formula	symmetry	system	functional	result
Hf₂CN	P4/mmm	-	r2SCAN+SOC	density of states within about 0.2 eV of the Fermi energy 0.207 states/eV per atom; average v_F 9.476 10⁵ m/s
Cd₄CuAs₃	P6̄m2	at 1.5 GPa	PBE+D3(BJ)	density of states within about 0.2 eV of the Fermi energy 0.315 states/eV per atom
TaGaP	P-62m	+1.5% uniaxial strain along [0001]	PBE	density of states within about 0.2 eV of the Fermi energy 0.483 states/eV per atom; strain energy 1.260 meV atom⁻¹; σ (uniaxial, tension positive) 1.728 GPa
ZrCu	Pm3̄m	+1% uniaxial strain parallel to [110]	PBE	density of states within about 0.2 eV of the Fermi energy 1.331 states/eV per atom; average v_F 3.042 10⁵ m/s